crystal; space group; case; theory; result
hcp nickel; P6₃/mmc, #194; -; PBEsol+DMFT; "largest screened d-shell local moment in the paramagnetic phase 0.334 Bohr magnetons; largest instantaneous d-shell magnetic moment 1.041 Bohr magnetons"
Pd5Ni; P4/mmm; -; PBEsol+DMFT; "largest screened d-shell local moment in the paramagnetic phase 0.699 Bohr magnetons; largest instantaneous d-shell magnetic moment 1.072 Bohr magnetons; quasiparticle mass renormalisation 1.543"
AlNiPdRh(110) surface; F4̄3m, #216; 6.3 Å thick film; PBEsol+DMFT; "largest screened d-shell local moment in the paramagnetic phase 0.845 Bohr magnetons; largest instantaneous d-shell magnetic moment 1.133 Bohr magnetons; quasiparticle mass renormalisation 6.680"
Al₂NiSr; R3m, #160; -; PBEsol+DMFT; "largest screened d-shell local moment in the paramagnetic phase 0.042 Bohr magnetons; largest instantaneous d-shell magnetic moment 0.931 Bohr magnetons"
Ga₂Ir₂Fe₂TiZr; P4̄m2, #115; -; PBEsol+DMFT; "largest screened d-shell local moment in the paramagnetic phase 0.183 Bohr magnetons; largest instantaneous d-shell magnetic moment 1.702 Bohr magnetons; quasiparticle mass renormalisation 1.451"
Fe3As; Pm-3n; Si substituting for As, 1 in 8; PBEsol+DMFT; "largest screened d-shell local moment in the paramagnetic phase 1.586 Bohr magnetons; largest instantaneous d-shell magnetic moment 2.232 Bohr magnetons"
Hf2Ni2Ga; P4/mbm; (100) surface, 10.3 Å film; PBEsol+DMFT; "largest screened d-shell local moment in the paramagnetic phase 0.051 Bohr magnetons; largest instantaneous d-shell magnetic moment 1.046 Bohr magnetons; quasiparticle mass renormalisation 1.077"
Pd₂CoSc₃; P4/mmm, #123; -; PBEsol+DMFT; "largest screened d-shell local moment in the paramagnetic phase 0.299 Bohr magnetons; largest instantaneous d-shell magnetic moment 1.438 Bohr magnetons"